Compound & Symmetry & System & Functional & Atomic volume [Å³/atom] \\
\hline
C$_2$KS$_2$ & #139 & - & optB88-vdW & 23.5 \\
K$_4$LiNa$_3$S$_2$Se$_2$ & #42 & - & r²SCAN & 26.3 \\
O$_6$PbRuTe & #149 & -2% (0001) biaxial strain & SevenNet-0 (machine-learned potential) & 14.5 \\
CuNi$_5$ & #123 & - & optB88-vdW & 11.0 \\